Calculated properties

the Σ9 (114)[1-10] symmetric tilt grain boundary in bcc Mo, pulled along its normal at 0 K with the lateral lattice held, 36-site bicrystal 4.5 Å across at its narrowest with boundaries 14 Å apart, 520 eV cutoff; r²SCAN; mean lateral stress (at the highest normal stress, tension positive): 14.5 GPa; shear stress on the boundary plane (at the highest normal stress): 0.0 GPa
O_i at the Σ9(114)[1-10] STGB in bcc W, one O atom per 0.21 nm² of boundary, pulled along its normal at 0 K with the lateral lattice held, 34-site bicrystal 4.5 Å across at its narrowest with boundaries 13 Å apart; r²SCAN (remark: a rearranged structure's, as its atoms slid first); mean lateral stress (at the highest normal stress, tension positive): 14.9 GPa; shear stress on the boundary plane (at the highest normal stress): 0.0 GPa